Computed values

## IrPdGe [P4/nmm]
PBE results
remark: doubtful: the average over energy may be far from the value at the Fermi level itself, and can even change the other way
average DOS within approximately ±0.4 eV of the Fermi level: 0.677 states/eV per atom

## YAuGe [Cmc2$_1$]
PBE results
remark: doubtful
average DOS within approximately ±0.4 eV of the Fermi level: 0.189 states/eV per atom

## SbVSe$_4$, 2D sheet
PBE results
average DOS within approximately ±0.4 eV of the Fermi level: 0.534 states/eV per atom
spin polarization ratio near the Fermi energy: 37.45 %
largest on-site spin moment: 0.876 Bohr magnetons

## hcp Pt, Pd$_\text{Pt}$ defect, 1 in 36
PBE results
remark: doubtful
average DOS within approximately ±0.4 eV of the Fermi level: 1.615 states/eV per atom

## La$_3$Au$_4$Sn$_4$ [Immm]
PBEsol results
average DOS within approximately ±0.4 eV of the Fermi level: 0.320 states/eV per atom

## Ti6CN5 [P-1], Se substituting for N (site 1 of 3), 1 in 10
LDA results
average DOS within approximately ±0.4 eV of the Fermi level: 0.412 states/eV per atom

## ordered Hf$_{0.4}$Zr$_{0.2}$Ti$_{0.4}$N [R3m], Sn$_\text{Zr}$ defect, 1 in 4
r2SCAN results
average DOS within approximately ±0.4 eV of the Fermi level: 0.337 states/eV per atom

## body-centered cubic Li, neutral Li$_\text{i}$ defect, 32-atom cell
PBE results
average DOS within approximately ±0.4 eV of the Fermi level: 0.470 states/eV per atom

## Na2Al2SiGe [P4mm], neutral Al vacancy, 24-atom cell
BLYP results
average DOS within approximately ±0.4 eV of the Fermi level: 0.237 states/eV per atom

## RhAl2 [Fm-3m]
AM05 results
average DOS within approximately ±0.4 eV of the Fermi level: 0.420 states/eV per atom

## KBi$_2$ [I4$_1$/amd], under +3.6% of biaxial strain in the (001) plane
PBE results
remark: doubtful
average DOS within approximately ±0.4 eV of the Fermi level: 0.513 states/eV per atom

## Ta$_2$W$_4$CN$_5$ [Cm], O$_\text{N}$ defect (site 2 of 5), 10% O
r2SCAN results
average DOS within approximately ±0.4 eV of the Fermi level: 0.378 states/eV per atom

## ZnSiAsBi [R3m], P$_\text{As}$ defect, 1 in 7
PBEsol results
average DOS within approximately ±0.4 eV of the Fermi level: 0.076 states/eV per atom

## Cu3Au-type Pt$_3$Cd, Ga$_\text{Cd}$ defect, 1 in 8
PBEsol results
average DOS within approximately ±0.4 eV of the Fermi level: 0.796 states/eV per atom

## NbWS2Se2, As substituting for Se (next to 2 Nb and 1 W) in a sheet, under +1.6% of biaxial strain in its plane, 12.5% As
PBEsol results
average DOS within approximately ±0.4 eV of the Fermi level: 0.487 states/eV per atom

## orthorhombic Ru-Pt-Cu-Al compound RuPtCu2Al8 [C222, no. 21]
PBE results
average DOS within approximately ±0.4 eV of the Fermi level: 0.421 states/eV per atom

## Ge7C [P3m1], Si substituting for Ge (site 5 of 7), 1 in 28
rev-vdW-DF2 results
average DOS within approximately ±0.4 eV of the Fermi level: 0.133 states/eV per atom

## rock-salt SnAs [Fm-3m]
PBE results
average DOS within approximately ±0.4 eV of the Fermi level: 0.382 states/eV per atom
Hill shear modulus: 33.79 GPa
E$_{Hill}$: 86.14 GPa
elastic tensor component C$_{11}$: 139.4 GPa
elastic tensor component C$_{12}$: 25.79 GPa
elastic tensor component C$_{44}$: 23.53 GPa

## RhO2 [P42/mnm], N substituting for O, 1 in 16
PBEsol results
average DOS within approximately ±0.4 eV of the Fermi level: 0.531 states/eV per atom

## Hf$_4$C$_3$N [Pm-3m], Nb$_\text{Hf}$ defect (next to 6 C), 1 in 16
PBEsol results
average DOS within approximately ±0.4 eV of the Fermi level: 0.207 states/eV per atom

## HfMoSi [Pnma]
PBEsol results
average DOS within approximately ±0.4 eV of the Fermi level: 0.433 states/eV per atom

## TaMo3S4Se4 [P3m1]
MS2 results
remark: doubtful: the average over energy may be far from the value at the Fermi level itself, and can even change the other way
average DOS within approximately ±0.4 eV of the Fermi level: 0.204 states/eV per atom

## Nb$_3$In [Pm-3n]
PBE results
average DOS within approximately ±0.4 eV of the Fermi level: 1.299 states/eV per atom

## TaRe [Cmmm]
PBE results
average DOS within approximately ±0.4 eV of the Fermi level: 0.517 states/eV per atom